First-principles data

Formula  Space group  System  Theory  Remark  E_f [eV]
ScAg2In  Fm-3m  neutral Ag vacancy, 64-atom cell, from the pure elements  PBEsol  -  0.7
triclinic Pb6 S1 Se4 Te1  P1, No. 1  v_Se^{0} (site 2 of 4), vs. pure elements, 36 atoms/cell  SOGGA11  doubtful: it includes the strain energy of another functional's geometry  2.2
Pb2CdTe3  Immm  neutral Te-on-Pb antisite, 30-atom cell, from the pure elements  MS1  doubtful: it includes the strain energy of another functional's geometry  1.5
InGa6P3Sb4  Cm  neutral P-on-Ga antisite (site 3 of 6), 42-atom cell, from the pure elements  r2SCAN  -  2.2
monoclinic C3 Nb1 Ta3 V2  Cm, No. 8  Va_Ta^{0} (site 3 of 3), vs. pure elements, 27 atoms/cell  PBEsol  -  5.2
Mg4Rh2AuCu  R-3m  neutral Rh vacancy, 32-atom cell, from the pure elements  PBEsol  -  0.7
CsMgBr3  P63/mmc  neutral Br interstitial, 30-atom cell, from the pure elements  GAM  -  1.1
hexagonal Ge2Bi2Te5  P-3m1, No. 164  Li_i^{0}, vs. pure elements, 36 atoms/cell  PET-OMat-S (machine-learned potential)  doubtful: it includes the strain energy of another functional's geometry  -1.1
rhombohedral C1 Cr1 Ti1  R3m, No. 160  v_Cr^{0}, vs. pure elements, 36 atoms/cell  r2SCAN  -  1.9
monoclinic Ba8 Pd2 Pt3  C2/m, No. 12  Pd_Pt^{0} (site 2 of 2), vs. pure elements, 26 atoms/cell  r2SCAN+rVV10  -  0.7
V2Co2Au  P4/mbm  neutral Au vacancy, 30-atom cell, from the pure elements  r2SCAN  -  2.0
monoclinic Ag1 In1 Sn2 Te4  P2/m, No. 10  Ag_i^{0}, vs. pure elements, 32 atoms/cell  r2SCAN  -  1.1